At the r²SCAN level, C2Pb5Si [P3m1, No. 156] (-0.75% (0001) biaxial strain) shows a density of electronic states g(E) within roughly 0.2 eV on either side of the Fermi level of 0.488 states/eV per atom, an elastic strain energy of 1.007 meV per atom and a direction-averaged in-plane stress σ_ip (positive for tension) of -1.033 GPa.